First-principles data

rhombohedral Sc2AlCo3 [R-3m, No. 166] (lattice fixed to that of Sc2FeCo3) was studied in DFT-r2SCAN, where its c33 equals 216.3 GPa, its c44 equals 41.10 GPa, its Poisson's ratio (Voigt–Reuss–Hill average) equals 0.341, its longitudinal acoustic velocity (polycrystalline average) equals 6.191 km/s, its speed of sound (shear waves, polycrystal) equals 3.043 km/s and its Debye temperature (elastic) equals 423.1 K.
Within BEEF-vdW, tetragonal Lu2ScInN [P4/mmm, No. 123] (lattice fixed to that of Y2ScInN) is found to have a c33 of 160.6 GPa, a c44 of 66.63 GPa, a Poisson's ratio (Voigt–Reuss–Hill average) of 0.181, a longitudinal acoustic velocity (polycrystalline average) of 4.334 km/s, a speed of sound (shear waves, polycrystal) of 2.706 km/s and a Debye temperature (elastic) of 321.6 K.